Calculations on ordered Sc₀.₅Ga₀.₅YN₂ in #166 with DFT-PBEsol yield an average electron effective mass of 0.31 m_e.
With DFT-PBEsol, we obtain for KLaHfSnO₆ in #99 (superlattice, 1/1 stacking) an average electron effective mass of 0.37 m_e.
With DFT (LDA), we obtain for ordered AlAs₀.₅P₀.₅ in #156 (superlattice, 1/1 stacking) (remark: doubtful) an average electron effective mass of 0.32 m_e.
Calculations on ZrSnSe4 in P3m1 with DFT (LDA) (remark: doubtful: the gap is so narrow that the bands may be inverted) yield an average electron effective mass of 0.40 m_e.
With revPBE, we obtain for ceria (CeO2) in Fm-3m (remark: doubtful) an average electron effective mass of 3.43 m_e.
Calculations on Ti₂PdPtGeSi in #25 (superlattice, 1/1 stacking) with DFT (LDA) (remark: doubtful) yield an average electron effective mass of 0.52 m_e.
Calculations on HfCl₄ in #13 with vdW-DF-cx yield an average electron effective mass of 2.42 m_e.
With rev-vdW-DF2, we obtain for ordered W₀.₅Mo₀.₅Se₀.₅S₀.₅Te in #156 (superlattice, 1/1 stacking) an average electron effective mass of 0.51 m_e.
Calculations on Mg₃Zn₃SSe₅ in #8 (superlattice, 1/1 stacking) with DFT-PBEsol yield an average electron effective mass of 0.14 m_e.
Calculations on SnGeSi₄ in #119 (superlattice, 1/1 stacking) with DFT-PBE yield an average electron effective mass of 0.29 m_e.
With SCAN, we obtain for CsTlCl₃ in #225 an average electron effective mass of 0.30 m_e.
With DFT-r2SCAN, we obtain for ordered Cd₀.₅Zn₀.₅Se₀.₅S₀.₅ in #25 (superlattice, 1/1 stacking) an average electron effective mass of 0.13 m_e.